Computed values

When otavite (cadmium(II) carbonate) (space group R3̄c) ((101̄0) in-plane biaxial strain of +0.75%) is calculated with GGA-PBE, the energy difference ΔE with respect to the unstrained lattice is 0.374 meV/atom and the average in-plane normal stress (+ tensile, − compressive) is 0.892 GPa.
We ran PET-MAD-S 1.6 (machine-learned potential) on trigonal CaTiMoO₆ (space group P312) ([0001] axis strained uniaxially by -1%) and found that its energy difference ΔE with respect to the unstrained lattice is 0.339 meV/atom and its uniaxial stress (tension positive) is -0.883 GPa.